With r2SCAN+rVV10, we obtain for the reaction Si4H10(g) → Si2H5* + Si2H5* (dissociative adsorption; the two halves go to the two atoms of one dimer) at whichever two nearby dimer atoms give the lowest path (bare Si and bare Si) on 2×1 reconstruction of the clean Si(001) surface (2.36 nm² cell) a Si-Si distance at the transition state (a bond that the reaction forms, shorter of two) of 2.52 Å, a Si-Si distance at the transition state (a bond that the reaction forms, longer of two) of 2.60 Å, a R(Si-Si) in the transition-state geometry, bond broken of 2.50 Å and a lower bound on the imaginary frequency of the transition state of 138 cm^-1.